Simulation summary

| Crystal | Symmetry | Case | Theory | Result |
|---|---|---|---|---|
| hexagonal LiPd | P-6m2 | r2SCAN lattice parameters and atomic positions | DFT-HSE06 | areal ballistic conductance for transport normal to the (0001) plane 0.274 ×10¹⁵ S/m²; areal ballistic conductance for transport normal to the (10-10) plane 0.682 ×10¹⁵ S/m²; areal ballistic conductance for transport normal to the (11-20) plane 0.731 ×10¹⁵ S/m²; areal ballistic conductance for transport normal to the (10-11) plane 0.618 ×10¹⁵ S/m² |
| orthorhombic La2Ni2Zn | Immm | r2SCAN-optimized geometry with lattice parameters a < b < c | DFT-HSE06 | areal ballistic conductance for transport normal to the (001) plane 0.292 ×10¹⁵ S/m²; areal ballistic conductance for transport normal to the (100) plane 0.497 ×10¹⁵ S/m²; areal ballistic conductance for transport normal to the (010) plane 0.455 ×10¹⁵ S/m²; areal ballistic conductance for transport normal to the (110) plane 0.462 ×10¹⁵ S/m²; areal ballistic conductance for transport normal to the (101) plane 0.466 ×10¹⁵ S/m²; areal ballistic conductance for transport normal to the (011) plane 0.422 ×10¹⁵ S/m² |